Calculated properties

HSEsol run on TaCoSi [Pnma] finished: N(E) within ~0.4 eV of EF = 0.213 states/eV per atom
vdW-DF-cx run on orthorhombic Hf6TiMoC6N2 [Imm2] finished: N(E) within ~0.4 eV of EF = 0.304 states/eV per atom
r²SCAN+SOC run on tistarite (Ti2O3), Ti-site Sn, substituted fraction x = 1/16 (remark: doubtful: the average over energy may be far from the value at the Fermi level itself, and can even change the other way) finished: N(E) within ~0.4 eV of EF = 0.450 states/eV per atom
PBEsol run on rhombohedral Ba2IrGa [R3m] finished: N(E) within ~0.4 eV of EF = 0.928 states/eV per atom
r²SCAN+rVV10 run on tetragonal RhPd4Cu5 [P4/mmm] finished: N(E) within ~0.4 eV of EF = 0.888 states/eV per atom, spin polarisation in the vicinity of the Fermi level = -21.87 %, maximum site-projected spin moment = 0.969 μ_B
r2SCAN run on orthorhombic Ru3Co3Ge2Si4 [Amm2], neutral Co-on-Ge antisite defect, 36 atoms per supercell finished: N(E) within ~0.4 eV of EF = 0.338 states/eV per atom, spin polarisation in the vicinity of the Fermi level = 29.46 %, net spin magnetic moment per cell = 8.877 μ_B, maximum site-projected spin moment = 1.661 μ_B
PBEsol run on tetragonal ScPd7As2 [I4/mmm] finished: N(E) within ~0.4 eV of EF = 0.380 states/eV per atom
PBEsol run on tetragonal KBaTa2O6 [I4/mmm], O-site C, substituted fraction x = 1/18 finished: N(E) within ~0.4 eV of EF = 0.123 states/eV per atom
r2SCAN run on CaScCu2Ge2 [P-3m1], Ga substituting for Ge, 12.5% Ga finished: N(E) within ~0.4 eV of EF = 0.332 states/eV per atom
r2SCAN run on monoclinic Pd6Au2Ag [C2/m] finished: N(E) within ~0.4 eV of EF = 1.167 states/eV per atom
r²SCAN+SOC run on triclinic Ba5SrZn6Ga2 [P1], middle pair finished: N(E) within ~0.4 eV of EF = 0.773 states/eV per atom
HISS run on rhombohedral Sr2IrZn [R3m], Sr-site La (site 1 of 2), substituted fraction x = 1/14 finished: N(E) within ~0.4 eV of EF = 0.502 states/eV per atom
HSE03 run on tetragonal BaCuO2 [P4/mmm], neutral Ba monovacancy, 32 atoms per supercell finished: N(E) within ~0.4 eV of EF = 0.222 states/eV per atom
LDA run on L12 NbRu3 [Pm-3m] finished: N(E) within ~0.4 eV of EF = 1.062 states/eV per atom
LDA run on ZrTi2Ir2RhIn3 [Amm2] (remark: doubtful: the average over energy may be far from the value at the Fermi level itself, and can even change the other way) finished: N(E) within ~0.4 eV of EF = 0.604 states/eV per atom
BEEF-vdW run on monoclinic AgAu3Cu2Sn2 [Pm] finished: N(E) within ~0.4 eV of EF = 0.330 states/eV per atom